Computed values

1. α-quartz SiO$_2$, substitutional Cu impurity at the Si site (CuSi), total magnetic moment 2 μB for q = -1 and 1 μB for q = -2: DD-r2SCAN (1-/2-) CTL above the VBM 5.81 eV, (1-/2-) CTL below the CBM 4.77 eV
2. amorphous InGaZnO$_4$ with a low mass density of 4.75 g cm⁻³, Ga atom (neighbours O at 1.82, 1.83 and 1.84 Å; H at 1.67 Å; nearest metal Ga at 3.18 Å; 1.67 Å from the defect) at an O vacancy holding one H (charge +1; as H on metal; the missing O was bonded to 2 In and 1 Ga; nearest metals Ga at 1.9 Å, In at 2.1 Å, In at 2.5 Å, Ga at 3.3 Å and In at 3.7 Å): HSE06 ΔSCF on r2SCAN geometries (remark: not checked against measurements; a learned potential made the glass; without the cell's charged background, about 0.2 eV higher per unit of positive charge) Ga 2p core-level shift (CLS) from the mean Ga binding energy in the pristine film 0.54 eV
3. (110)-oriented silicon with hydrogen surface termination outside the reaction site, band of the umbrella of CH3 bonded to Si (one mode per cell) at the reacting site after the step SiH3CH3(g) → SiH2CH3* + H* (at two bonded surface atoms (bare Si and bare Si)), 1.3 nm² surface cell: DFT-PBEsol (remark: not checked against measurements; the product may have lower forms; rough, from few k-points) IR band intensity per simulation cell (sum over both field directions parallel to the surface) 3.1 km/mol
4. gas-phase reaction Nb(OEt)5 + H2 → NbH(OEt)4 + EtOH: r2SCAN-D4//PBE0-D3(BJ) (remark: not checked against measurements; the saddle lies below the separated products) enthalpy of activation, ΔH‡, at T = 298 K for a single step, with separated reactants as the zero of enthalpy 100.6 kJ/mol